Simulation summary

compound; system; method; remark; energy gained by binding H, relative to interstitial H 5.0 Å into a-Al₂O₃, for E_F at the In₀.₅Ga₀.₅As valence-band edge [eV]; H binding energy (positive if bound) relative to interstitial H 5.0 Å into amorphous Al₂O₃, Fermi level at mid-gap of In₀.₅Ga₀.₅As [eV]; H binding energy (positive if bound) relative to interstitial H 5.0 Å into amorphous Al₂O₃, Fermi level at the CBM of In₀.₅Ga₀.₅As [eV]
V_O–H complex near the interface of Al₂O₃ with As-terminated In₀.₅Ga₀.₅As(001); 2.8 Å into amorphous Al₂O₃ from interface 1, the upper As-terminated In₀.₅Ga₀.₅As(001) face against Al₂O₃; HSE06 hybrid DFT; "one site in one model; not checked against measurements"; 1.03; 0.51; -0.01